Calculations on a neutral missing N atom in 3C-aluminium nitride (32-atom cell, Al-rich) with PBE yield a formation energy of 2.96 eV.
With r2SCAN+D3(BJ), we obtain for HfSiTe in P4/nmm a density of states within about 0.4 eV of the Fermi level of 0.208 states/eV per atom.
Calculations on a neutral missing S atom (site 5 of 7) in W₄S₇Se in No. 156 (48-atom cell, from the pure elements) with PBE+D3(BJ) yield a formation energy of 3.57 eV.
With PET-OMat-S (machine-learned potential), we obtain for ZnCdTe₂ in No. 122 a formation energy of -0.47 eV per atom.